Q: What does LDA give for a neutral missing Cs atom (site 1 of 2) in CsC [#157] (36-atom cell) (remark: doubtful: the moment doesn't fit the electron count, so bands are partly filled on this k-mesh)?
A: The total spin magnetic moment of the cell is 0.502 Bohr magnetons and the maximum atom-resolved spin moment is 0.057 Bohr magnetons.

Task: estimate the vdW-DF result for a neutral Pb vacancy (site 1 of 3) in Pb3TiSn2O9 [P3m1] (30-atom cell).
Answer: total spin magnetic moment of the cell 2 Bohr magnetons and maximum atom-resolved spin moment 0.189 Bohr magnetons

Task: estimate the r2SCAN result for a neutral In antisite on the Gd site (site 1 of 2) in Gd3InO6 [#36] (40-atom cell).
Answer: total spin magnetic moment of the cell 77 Bohr magnetons and maximum atom-resolved spin moment 6.752 Bohr magnetons

Task: estimate the r2SCAN result for a neutral O vacancy (site 1 of 3) in La2WO6 [P21/c] (36-atom cell).
Answer: total spin magnetic moment of the cell 2 Bohr magnetons and maximum atom-resolved spin moment 0.489 Bohr magnetons

Q: What does LDA give for a Te-for-Cl substitution (next to 1 Na and 1 Sc) in NaScIn2Cl6 [#146] (1 in 18) (remark: doubtful)?
A: The total spin magnetic moment of the cell is 0.107 Bohr magnetons and the maximum atom-resolved spin moment is 0.020 Bohr magnetons.

Q: What does r2SCAN-L give for a Bi-for-Ti substitution in tetragonal Mg2TiO4 (1 in 4) (remark: doubtful: the moment doesn't fit the electron count, so bands are partly filled on this k-mesh)?
A: The total spin magnetic moment of the cell is 0.582 Bohr magnetons and the maximum atom-resolved spin moment is 0.122 Bohr magnetons.

Q: What does LDA give for a P-for-O substitution in orthorhombic inverse perovskite Sr3SiO (25% P) (remark: doubtful)?
A: The total spin magnetic moment of the cell is 0.001 Bohr magnetons and the maximum atom-resolved spin moment is 0.000 Bohr magnetons.

Task: estimate the r2SCAN+rVV10 result for a neutral missing Ge atom in Fe4CoGe2 [#166] (28-atom cell) (remark: doubtful).
Answer: total spin magnetic moment of the cell 45.91 Bohr magnetons

Task: estimate the N12 result for As substituting for Ge (site 1 of 3) in SiGe [P-6m2] (1 in 24) (remark: doubtful: the moment doesn't fit the electron count, so bands are partly filled on this k-mesh).
Answer: total spin magnetic moment of the cell 0.547 Bohr magnetons and maximum atom-resolved spin moment 0.022 Bohr magnetons

Q: What does PBEsol give for Bi substituting for Au in Ca2AuN [Cmcm] (25% Bi) (remark: doubtful: the moment doesn't fit the electron count, so bands are partly filled on this k-mesh)?
A: The total spin magnetic moment of the cell is 0.677 Bohr magnetons and the maximum atom-resolved spin moment is 0.082 Bohr magnetons.

Task: estimate the mTASK result for As substituting for C in Y2CBr2 [R-3m] (1 in 7) (remark: doubtful).
Answer: total spin magnetic moment of the cell 0.333 Bohr magnetons and maximum atom-resolved spin moment 0.032 Bohr magnetons

Task: estimate the optB88-vdW result for an O-for-N substitution (5-fold site) in K2BC3N3 [#43] (1 in 12).
Answer: total spin magnetic moment of the cell 1 Bohr magnetons and maximum atom-resolved spin moment 0.480 Bohr magnetons

Task: estimate the rMS-RPBEl result for a Nb-for-Pt substitution (site 1 of 2) in a sheet of HfTiPt2Se8 (1 in 4).
Answer: total spin magnetic moment of the cell 1 Bohr magnetons and maximum atom-resolved spin moment 0.408 Bohr magnetons

Task: estimate the HISS result for a neutral O vacancy (next to 2 Fe) in Sr3Fe2SnO9 [P-3] (45-atom cell).
Answer: total spin magnetic moment of the cell 26 Bohr magnetons and maximum atom-resolved spin moment 3.968 Bohr magnetons

Task: estimate the PBEsol result for a Zr-for-Nb substitution in RbNbAsO5Cl [#129] (1 in 4).
Answer: total spin magnetic moment of the cell 1 Bohr magnetons and maximum atom-resolved spin moment 0.424 Bohr magnetons

Q: What does DD-RSH-CAM give for Pd substituting for In in In2S3 [R-3c] (6.25% Pd)?
A: The total spin magnetic moment of the cell is 1 Bohr magnetons.

Q: What does PBEsol give for a Zn-for-Al substitution in antiperovskite Ce3AlC (1 in 8) (remark: doubtful)?
A: The total spin magnetic moment of the cell is 8.329 Bohr magnetons.

Q: What does r2SCAN+rVV10 give for a Zr-for-Nb substitution in NbAsO5 [#85] (1 in 4)?
A: The total spin magnetic moment of the cell is 1 Bohr magnetons and the maximum atom-resolved spin moment is 0.611 Bohr magnetons.

Q: What does r2SCAN give for an Al-for-Sn substitution in Cd2SnSiO6 [#146] (1 in 4)?
A: The total spin magnetic moment of the cell is 1 Bohr magnetons and the maximum atom-resolved spin moment is 0.093 Bohr magnetons.

Q: What does r2SCAN+D3(BJ) give for a Sc-for-Zr substitution in ZrGe2O6 [#15] (1 in 4)?
A: The total spin magnetic moment of the cell is 1 Bohr magnetons and the maximum atom-resolved spin moment is 0.414 Bohr magnetons.

Task: estimate the r2SCAN result for the neutral P self-interstitial in In3Ga2Al3P8 [#6] (32-atom cell) (remark: doubtful).
Answer: total spin magnetic moment of the cell 1 Bohr magnetons and maximum atom-resolved spin moment 0.188 Bohr magnetons

Task: estimate the PBEsol result for a Sn-for-Al substitution (site 2 of 2) in InAl2N3 [#146] (1 in 8) (remark: doubtful).
Answer: total spin magnetic moment of the cell 0.097 Bohr magnetons and maximum atom-resolved spin moment 0.018 Bohr magnetons

Task: estimate the r2SCAN result for a Cl-for-O substitution (3-fold site) in CsOsNO3 [#62] (1 in 12).
Answer: total spin magnetic moment of the cell 1 Bohr magnetons

Task: estimate the r2SCAN result for a Sc-for-vanadium substitution in shcherbinaite (V2O5) (1 in 8) (remark: doubtful).
Answer: total spin magnetic moment of the cell 2 Bohr magnetons and maximum atom-resolved spin moment 1.511 Bohr magnetons